First-principles data

Within PBEsol ΔSCF on r²SCAN+rVV10 geometries, a surface Hf atom (bonded to 6 O, and to O of the adsorbate; 1.6 Å below the adsorbate-free surface's top heavy atom) beside the adsorbed product of the step O-H* + O-AlMe(OiPr)* → (O)2Al(OiPr)* + CH4 (earlier: AlMe2(OiPr) monomer binds at O-H and loses Me as CH4) on (-111)-oriented monoclinic HfO2 after surface hydroxylation (2.3 × 10¹⁴ terminal and 2.3 × 10¹⁴ bridging OH groups/cm²) (at a coverage of 0.76/nm²) (remark: its lab check passed, but had no case like this; the product may have lower forms; less sure for a transition metal in a compound) is found to have a core-level Hf 4f7/2 binding-energy shift (relative to the substrate's own line) of 0.23 eV.